First-principles data

| Formula | Symmetry | Theory | Remark | Magnetic moment per atom [μB per atom] |
|---|---|---|---|---|
| LiCr2O4 | P4122 | r2SCAN+U | - | 0.7 |
| HfIrBe | P-62m | DFT (r2SCAN) | - | 0.0 |
| Sb2S3 | P21/m | r2SCAN+rVV10 | - | 0.0 |
| Ru2LiSi | Fm-3m, no. 225 | DFT (r2SCAN) | - | 0.0 |
| RhNi2Te2 | P21/m, no. 11 | DFT (PBE) | - | 0.0 |
| MgCdS2 | F-43m | r2SCAN+rVV10 | - | 0.0 |
| Ba3Fe2RuO9 | P-3m1 | DFT (r2SCAN) | - | 0.3 |
| GaReSi | I4mm, no. 107 | DFT (r2SCAN) | - | 0.0 |
| AlMg3CuS5 | P3m1, no. 156 | hybrid DFT (HSE06) | - | 0.0 |
| ZnLu2BaO5 | Pnma, no. 62 | DFT (r2SCAN) | - | 0.0 |
| BaCrF4 | R-3 | r2SCAN+U | - | 0.7 |
| Hg2Rb | I41/amd, no. 141 | DFT (r2SCAN) | - | 0.0 |
| NiRb3O2 | P42/mnm, no. 136 | r2SCAN+rVV10 | the magnetic order is undecided | 0.2 |
| HfTa4C5 | I4/m | DFT (PBE) | - | 0.0 |
| LiCrC2N4 | C2/c, no. 15 | r2SCAN+rVV10 | - | 0.0 |
| EuB3C3 | Pm-3n, no. 223 | DFT (PBE) | - | 0.9 |
| Bi4Th3 | I-43d, no. 220 | r2SCAN+rVV10 | - | 0.0 |
| K2NiF4 | I4/mmm | r2SCAN+U | - | 0.0 |
| InCuMg | Pnma, no. 62 | DFT (r2SCAN) | - | 0.0 |
| CuCsBr2 | Cmcm, no. 63 | r2SCAN+rVV10 | - | 0.0 |
| Zr3Pt | Pm-3n | DFT (r2SCAN) | - | 0.0 |
| CsMnZrAsS2 | Cmcm | r2SCAN+rVV10 | - | 0.0 |
| Al5RuLu3 | P-62m, no. 189 | DFT (r2SCAN) | - | 0.0 |
| PdCdO3 | R-3, no. 148 | DFT (r2SCAN) | - | 0.0 |